Computed values

G0W0@ωB97X-D3(BJ)//ωB97X-D3(BJ) predicts that gaseous SiBr(OMe)3 (name: bromotrimethoxysilane) has a binding energy of occupied level 1 counted down from the HOMO, degenerate levels counted once of 10.7 eV, a binding energy of occupied level 2 counted down from the HOMO, degenerate levels counted once of 11.3 eV, a binding energy of occupied level 3 counted down from the HOMO, degenerate levels counted once of 11.6 eV, a binding energy of occupied level 4 counted down from the HOMO, degenerate levels counted once of 12.0 eV, a binding energy of occupied level 5 counted down from the HOMO, degenerate levels counted once of 12.3 eV and a binding energy of occupied level 6 counted down from the HOMO, degenerate levels counted once of 13.9 eV.
r2SCAN+rVV10 predicts that a surface C atom (bonded to 3 H, and to Si of the adsorbate; 1.0 Å below the adsorbate-free surface's top heavy atom) beside reacted SiH2 (turned into CH5Si (with CH3 from the slab, on Si)) on TMS-functionalized α-cristobalite SiO2(101) with 2.4 O-TMS and 2.4 OH per nm² (at a coverage of 0.61/nm²) (remark: one of several forms of this termination; other products may be lower) has a length of the C–H bond of 1.09 Å and an interatomic distance of the C-Si bond (substrate to adsorbate) of 1.88 Å.
optB86b-vdW on r2SCAN geometries predicts that beryllium replacing nickel (BeNi) in nickel monosilicide [Pnma] (rich limits from the elemental reference phases or the onset of spontaneous vacancy formation, neglecting secondary compound phases) (remark: not checked against measurements) has a solution energy of Be under Ni-rich conditions, relative to bulk Be of 1.90 eV and a solution energy of Be under Si-rich conditions, relative to bulk Be of 0.92 eV.
DFT (r2SCAN) gives interstitial O near a-SiO2 on a-InGaZnO4, model 2 (a-SiO2, 1.9 Å from interface 2, 1 O (q = +1) or 1 In + 1 Si (q = -2) neighbors, E_F at a-InGaZnO4 VBM, chemical potential from the O2 molecule) (remark: one site in one model; not checked against measurements) a formation energy, charge state +1 of 0.78 eV and a formation energy, charge state 0 of 1.19 eV.
rev-vdW-DF2 on r2SCAN+rVV10 geometries gives a single H2 molecule on a pristine free-standing 1H-WS2 monolayer (remark: r2SCAN+rVV10 missed its lab check on the few such cases measured; assumes that the spin changes freely; the gas bonds to the opening on its way, and may stay there; the molecule splits and forms again on the way; partly strain, at r2SCAN+rVV10's lattice constant) a permeation barrier from the physisorbed state of 5.36 eV.
RPBE//rev-vdW-DF2 predicts that the reaction Mo(CH2CHCH2)Cp(CO)2* + O* → Mo(cyclo[CCHCHCHCH])(CH2CHCH2)(CO)2* + OH* on Mo(111) (remark: this method puts whole depositions too far uphill) has a ΔE_rxn (species adsorbed separately) of 0.17 eV.
PBEsol on HSE06 geometries gives the lutetium-lithium pair (Lu(Hf)–Li(i)) in monoclinic hafnia [P21/c] (charge +1, spin 1/2, about C1 symmetry, nucleus: O with 3 Hf at 2.04 to 2.17 Å, 2.72 Å from the atom with the most spin) an isotropic part of the ¹⁷O hyperfine tensor of -6.67 MHz, a uniaxial hyperfine constant b of the oxygen-17 nucleus (A∥ = a + 2b) of -13.6 MHz, a ¹⁷O quadrupolar coupling constant C_Q of -1.27 MHz and a net unpaired spin inside the atomic Voronoi polyhedron of 0.087 electrons.
DD-PBE0 on r2SCAN geometries gives amorphous Al3O3N with one added Rh atom (ground-state site in each structural model, averaged over models) (remark: not checked against measurements; a learned potential made the glass) a (+/2+) double donor level above the valence band of 2.29 eV, a (0/+) donor level above the valence band of 3.58 eV and a (-/0) acceptor level above the valence band of 4.07 eV.
RPBE gives ruthenium monosilicide [Pm-3m] ([100] tensile test at a constant confining pressure of 4 GPa, other stresses relaxed, stress and strain measured from the hydrostatically compressed state) a true stress at 1% tensile strain of 4.31 GPa, a true stress at 2.5% tensile strain of 10.3 GPa, a true stress at 5% tensile strain of 19.0 GPa and a true stress at 7.5% tensile strain of 24.9 GPa.
one-shot HSE06 on r2SCAN+rVV10 orbitals and geometries predicts that a free-standing (001) film of 6 cation layers cut from monoclinic (P21/c) Hf0.5Zr0.5O2 (Hf and Zr in alternate planes, 2×1 cell, bare, doped with 1 Mg for Hf and 1 O vacancy per 53 Å² cell, dopants in the outermost cation layer at the face with the lower vacuum level before doping) (remark: not checked against measurements; the k-mesh can miss a band edge) has an ionization potential, face with the higher vacuum level before doping of 8.75 eV, an ionization potential, face with the lower vacuum level before doping of 7.69 eV, an EA of the face with the higher vacuum level before doping of 3.26 eV, an electron affinity at the face with the lower vacuum level before doping of 2.20 eV and a computed band gap E_g (counting any surface states) of 5.5 eV.
HSE06 on r2SCAN geometries gives a Zn atom (bonded to 4 O; to 5 O without the defect; 3.86 Å from the defect) at an O vacancy (charge +2; the missing O was bonded to 3 Ga; nearest metals Ga at 2.3 Å, Ga at 2.3 Å, Ga at 2.9 Å, Zn at 3.0 Å and Ga at 3.0 Å) in amorphous phase of In-Ga-Zn-O with 1:4:1 cation stoichiometry (remark: such values missed their lab check; a learned potential made the glass; includes a lasting rearrangement of the glass) a ⁶⁷Zn quadrupole coupling C_Q (eQV_zz/h) of 17.4 MHz.
RPBE on r2SCAN geometries predicts that interstitial platinum diffusion in TiTaN2 [I41/amd] (atomically ordered alloy) (remark: not checked against measurements) has an energy barrier for migration parallel to [100] of 1.19 eV, a 3D migration barrier of 1.38 eV, a transition-state solution energy of Pt, highest saddle, vs. elemental bulk Pt of 9.69 eV, a true interstitial energy above the ground-state configuration on a host lattice site of 0.50 eV and a direct interstitial hopping barrier (no intermediate substitutional configuration) of 0.69 eV.
hybrid DFT (HSE06) predicts that Ge on Y's site next to Zr on Y's site in cubic Y2O3 [Ia-3] (in its lowest form at each charge) (remark: not checked against measurements) has a ΔE_f (q = 0) at a hydrostatic volume change ΔV/V_0 = -1.5% of -47 meV, a ΔE_f (q = 0) at a hydrostatic volume change ΔV/V_0 = +1.5% of 37 meV, a formation energy relative to the unstrained crystal at -2% biaxial strain in the (001) plane, most stable orientation, defect charge 0 of -167 meV, a formation energy relative to the unstrained crystal at +2% biaxial strain in the (001) plane, most stable orientation, defect charge 0 of -91 meV, a formation enthalpy change of the defect in charge state 0 with uniaxial loading along [110] to -1% strain, preferred orientation of -65 meV and a formation enthalpy change of the defect in charge state 0 with uniaxial loading along [110] to +1% strain, preferred orientation of -23 meV.
ωB97M-V without VV10//ωB97X-D3(BJ) gives gaseous ScCl3(thf) (name: trichloro(tetrahydrofuran)scandium) an electric dipole moment of 7.23 D.
HSE06 on r2SCAN geometries predicts that heavily phosphorus-doped ZnO (P63mc, 6.25% of the zinc replaced, 2.6×10²¹ dopant atoms/cm³) (neutral dopant superlattice, lattice fixed at the undoped r2SCAN value, C_s site, without SOC) (remark: this method missed its lab check) has a m*_opt (electrons) of 0.601 m_0 and a bare free-carrier plasmon energy of 2.46 eV.
LAK on r2SCAN geometries gives a Ga atom (neighbours O at 1.80, 1.84 and 1.91 Å; H at 1.59 Å; nearest metal Ga at 3.02 Å; 1.59 Å from the defect) at an O vacancy with one H 3.4 Å away (charge -1; as H on metal; the missing O was bonded to 2 Ga and 2 Zn; the metals nearest to the vacant site are Zn at 1.3 Å, Zn at 1.6 Å, Ga at 2.3 Å, In at 2.8 Å and Ga at 3.2 Å) in a-InGaZnO4 cooled at a rate of 3 × 10¹² K/s (remark: such values missed their lab check; a learned potential made the glass; it may ionize in a larger cell; metals trap two of the electrons, and in HSE06 such forms are almost never as stable as charge +1) a C_Q(⁷¹Ga) of 20.4 MHz and a η_Q of 0.47.
HSE06 on r2SCAN geometries gives a Ga atom (with a share of the trapped electrons; neighbours O at 1.88, 1.88 and 1.90 Å; nearest metal In at 2.68 Å; 1.61 Å from the defect) at an O vacancy holding one H (charge -1; as H on metal; the missing O was bonded to 1 In and 2 Ga; nearest metals Ga at 1.6 Å, In at 1.7 Å, Ga at 2.1 Å, In at 3.5 Å and In at 3.6 Å) in amorphous phase of In-Ga-Zn-O with 4:1:1 cation stoichiometry (remark: such values missed their lab check; a learned potential made the glass; it may ionize in a larger cell; metals trap two of the electrons, and in HSE06 such forms are almost never as stable as charge +1; the sign means little, as η is near 1) a C_Q(⁷¹Ga) of 11.4 MHz and a η_Q of 0.82.
r2SCAN+rVV10 gives the band of the Mo-C stretch of C bonded to Mo and O (one mode per cell) at the reacting site after the step Mo(CO)6 → Mo(CO)5* + CO* on bare Cu(111) (0.9 nm² cell) (remark: the product may have lower forms) a bond length averaged over the stretching bonds of 2.041 Å and a Cartesian interatomic force constant along the bond of 6.1 eV/Å².
PBEsol on HSE06 geometries gives the oxygen-vacancy pair (ON–VB) in hexagonal boron nitride (at the measured lattice, charge -1, spin 1/2, about C2v symmetry, nucleus: N with 2 B at 1.39 to 1.40 Å, with the most spin, mean of 2 alike) an isotropic ¹⁴N hfcc of 86.2 MHz, an axial part b of the ¹⁴N hyperfine interaction (A∥ = a_iso + 2b) of 20.5 MHz, a ¹⁴N quadrupole coupling constant e²qQ/h of -0.87 MHz and a net unpaired spin inside the atomic Voronoi polyhedron of 0.425 electrons.
r2SCAN+rVV10 predicts that a supported Fe_4 cluster on NH2- and NH-covered β-Si3N4(10-10) (4.5 and 4.5 per nm², respectively) (most stable isomer not lying flat on the surface) (remark: an atom lies within the surface) has a smallest Fe-Fe separation within the cluster of 2.29 Å, a shortest distance to a surface N atom of 2.04 Å, a Q_Bader of the cluster of 0.06 e, a cluster net spin magnetic moment from Hirshfeld analysis of 11.9 Bohr magnetons and an adhesion energy of the cluster to the support, without cluster relaxation energy (positive = attractive) of 2.55 eV.
HSE06 (partly with r2SCAN force constants) + T-matrix and Boltzmann transport gives fluorine replacing selenium (FSe) in zinc(II) selenide (charge state +1, off-center F, free-carrier scattering neglected, defect concentration 1×10²⁰ cm⁻³) (remark: the same calculation in r2SCAN missed its lab check on dopants that give free carriers; the defect's scattering is probably a little low) a lattice thermal conductivity κ_L at 300 K including only the force-constant perturbation of the defect of 8.67 W/m·K.
PBEsol at r2SCAN's lattice gives the iron-phosphorus pair (FeGa–PN) in gallium(III) nitride (charge 0, C3v symmetry, local vibrational mode: the 2nd highest of 2, mainly a stretch of Fe-P, in a phonon gap) (remark: its lab check passed, but had no case like this) a mode frequency (harmonic) of 428 cm^-1.
r2SCAN on HSE06 geometries gives the aluminum-zinc pair (AlGa–ZnGa) in beta-gallium(III) oxide (defect charge 0, S = 1/2, Ga positions (4 × O, d_avg = 1.84 Å) and (6 × O, d_avg = 2.00 Å), ~C1 point symmetry) a total net spin on aluminum atoms of -0.01 electrons, a total net spin on gallium atoms of -0.02 electrons, a total net spin on oxygen atoms of 1.01 electrons and a total net spin on zinc atoms of 0.01 electrons.
a collision-limit estimate on r2SCAN-D4//PBE0-D3(BJ) gives the gas-phase reaction VPhCl3 → VCl3 + Ph (remark: not checked against measurements) a log10 of an upper bound on the high-pressure rate constant in s⁻¹ at 300 °C of -1.7 and a log10 of an upper bound on the high-pressure rate constant in s⁻¹ at 400 °C of 1.4.
HSE06-D3(BJ)//r2SCAN+rVV10 with a ωB97M-V cluster correction gives the etch step I2(g) → I (on the site's neighbour I) + I (on the site's neighbour Si), with the surface's Si-Si (the named bond) parted (the first reaction of I2 near the Si-Si chain bond of (*Si)(*SiH)SiI2; once the site has reacted with 1 HI) on H-terminated Si(110) (one H per surface Si atom) (lateral cell size: 1.25 nm²) (remark: r2SCAN+rVV10 missed its lab check on barriers; a barrierless path may exist; a lower path may exist; another bond may react more easily) an activation barrier relative to the adsorbed reactants of 1.61 eV and a transition state energy E_TS referenced to the free reactants of 1.11 eV.
rev-vdW-DF2 on r2SCAN+rVV10 geometries gives one W atom on a free-standing 1H-MoS2 monolayer with an S tetravacancy, two adjacent sites vacant in both the top and bottom faces (remark: not checked against measurements; leaving the opening costs more; at its deepest site the atom has taken the place of one Mo, which it pushed off) a ΔE‡ for passage through the sheet from the most stable site of 1.95 eV.
RPBE ΔSCF on r2SCAN+rVV10 geometries predicts that a C atom (bonded to 3 H and C; one of 2 alike) of intact adsorbed acetylacetone (enol) on distorted form of the adsorbate-free c-TaN(100) surface (at a coverage of 0.65/nm²) (remark: not checked against measurements; the thin slab distorts; the surface is metastable, as it has a lower form; the slab is probably too thin, so it may be 0.4 eV off; at best metastable, as a reacted form is lower) has a core-level C 1s binding-energy shift (relative to C bonded to 3 H and C in gaseous Hacac, a mean over 2 such atoms, after adding the adsorbate-free surface's work function) of -2.46 eV.
DFT (r2SCAN) gives an O atom (bonded to 4 In; 3.50 Å from the defect) at an O vacancy holding one H (charge -1; as H on metal; the missing O was bonded to 2 In and 1 Zn; nearest metals In at 1.4 Å, In at 2.0 Å, Zn at 3.1 Å, Zn at 3.2 Å and In at 3.7 Å) in amorphous In-Zn oxide (In:Zn = 2:1) (remark: such values missed their lab check; a learned potential made the glass; metals trap two of the electrons, and in HSE06 such forms are almost never as stable as charge +1; includes a lasting rearrangement of the glass) a ¹⁷O QCC (C_Q) of 0.92 MHz and a η_Q of 0.17.
rev-vdW-DF2//r2SCAN+rVV10 gives the etch step (*Ge)GeH2F + HCl(g) → *GeH + GeH2ClF(g) (HCl breaking the last Ge-Ge back bond) on H-terminated Ge(111) (one H per surface Ge atom) (lateral cell size: 1.25 nm²) (remark: r2SCAN+rVV10 missed its lab check on barriers) an activation barrier relative to the adsorbed reactants of 1.31 eV, a transition state energy E_TS referenced to the free reactants of 1.00 eV and a reverse barrier height measured from the adsorbed product state of 1.29 eV.
HSE06-D3(BJ)//r2SCAN+rVV10 gives the reaction O-Ga(NMe2)2* + H2O → O-Ga(NMe2)(OH)* + HNMe2 (co-reactant's ligand exchange; following O-H* + Ga(NMe2)3 → O-Ga(NMe2)2* + HNMe2; the grafted Ga is bonded to one O and one OH of the surface) on hydroxylated rutile SnO2(110) with 4.7 terminal OH and 4.7 bridging OH per nm² (1.29 nm² simulation cell) (remark: not checked against measurements; sensitive to the slab's thickness; the reference surface relaxed to a lower form; the starting surface has a lower form; the surface rearranged as it relaxed) a desorption energy E_des (gaseous product) of 1.95 eV.
transition-state theory on r2SCAN+rVV10 gives the reaction As-Se + NH3 → As-NH2 + H-Se of one molecule with one As-Se bond in amorphous As2Se3 (at one 2.41 Å bond picked as typical, with the attacked As bonded to 3 Se, and the leaving Se to 2 As at an angle of 94° to the bond) (remark: not checked against measurements; a learned potential made the glass; other bonds change too; a higher saddle may lie on the way; no tunnelling or back reaction) a log10 of the reaction rate per bond in s⁻¹ at 400 °C, in equilibrium with the gas at 1 bar of -4.8 and a log10 of the reaction rate per bond in s⁻¹ at 900 °C, in equilibrium with the gas at 1 bar of -0.2.
r2SCAN+rVV10 predicts that a freestanding Hf0.5Zr0.5O2 membrane with (001) faces and 6 cation layers, derived from the monoclinic P21/c polymorph (Hf and Zr on alternating planes, 2×1 lateral cell, bare faces, 1 Ca_Hf + 1 V_O in each 53 Å² cell, dopants in the outermost cation plane of the face that had the lower vacuum level prior to doping) (remark: not checked against measurements) has a doping energy per Ca atom, rock-salt CaO source and m-HfO2 sink of -0.921 eV per Ca and a doping-induced change in the vacuum-level step (face with the higher undoped vacuum level minus face with the lower) of 0.95 eV.